First-principles data

Calculations on VRuPt2 (Pmmn) with r2SCAN + SOC yield a MAE density of 2.90 MJ/m³, an anisotropy energy E<sub>ani</sub> of 0.52 meV per magnetic atom and a spin contribution to the magnetization of 0.13 T.
Calculations on SrCe<sub>3</sub>Ti<sub>4</sub>O<sub>12</sub> (Pm, no. 6) with r2SCAN+U yield a μ<sub>0M</sub> of 0.28 T.
With HSE06, we obtain for Cs<sub>4</sub>Rb<sub>2</sub>BiAs (P-6m2, no. 187) a calculated minimum vertical gap between the valence and conduction bands of 0.64 eV, a calculated band-gap energy (incl. SOC) of 0.17 eV and a calculated direct gap E<sub>g</sub>,dir with spin-orbit coupling included of 0.29 eV.
Calculations on LiSn(PO<sub>4</sub>)(OH) (P-1, no. 2) with r²SCAN yield an E<sub>g</sub> (r2SCAN, no SOC) of 3.11 eV.
With r2SCAN+rVV10, we obtain for Sr6N2Po3 (I4/mmm) a calculated minimum vertical gap between the valence and conduction bands of 0.90 eV and a calculated band-gap energy (incl. SOC) of 0.80 eV.
Calculations on K2CaCdSb2 (P-4m2) with r2SCAN+rVV10 shifted to the HSE06 gap yield a calculated absorption edge offset above E<sub>g</sub> of 0.07 eV, an absorption threshold for vertical transitions at α = 10 μm⁻¹ of 2.24 eV, a direct optical absorption coefficient α at λ = 589 nm of 7.0 per μm and an ideal PCE at 0.5 μm absorber thickness (direct transitions only) of 30.2 %.
With r²SCAN, we obtain for Sr<sub>2</sub>NpO<sub>5</sub> (C2/c, no. 15) an electron effective mass along [001] of 1.9 m_e.
Calculations on KLiCuBr4 (P-1) with r2SCAN+rVV10 yield an enthalpy of formation of -1.19 eV/atom.
Calculations on Nb4WMo5 (P4/mmm) with r²SCAN yield a reflectivity at 450 nm of 57 %, a reflectivity at 550 nm of 55 %, a reflectivity at 633 nm of 58 % and a reflectivity at 650 nm of 60 %.
With r2SCAN+rVV10, we obtain for AlSn<sub>4</sub>Sb<sub>5</sub> (R3m, no. 160) a 3p orbital population per Al atom (occupied states) of 1.9, a 5s orbital population per Sn atom (occupied states) of 1.6, an occupied Sn 5s band center relative to the valence band maximum of -7.11 eV, a 5p orbital population per Sn atom (occupied states) of 2.4, an occupied Sn 5p band center relative to the valence band maximum of -3.02 eV and a 5s orbital population per Sb atom (occupied states) of 1.6.
Calculations on Pd<sub>3</sub>AuGa<sub>2</sub> (Ibam, no. 72) with r²SCAN yield a mean imaginary part of the interband dielectric function from 800 to 2500 nm of 20.
With r²SCAN, we obtain for Y<sub>12</sub>Co<sub>6</sub>Te (Im-3, no. 204) (remark: metallic, and in good metals electrons carry most of the heat) a Pugh's ductility index (B/G) of 1.95, a compressional wave velocity of 3.98 km/s, a transverse elastic wave velocity v<sub>t</sub> of 2.20 km/s, a Debye velocity of 2.45 km/s, a Θ<sub>D</sub> of 251 K and a κ<sub>L</sub>,min of 0.55 W/mK.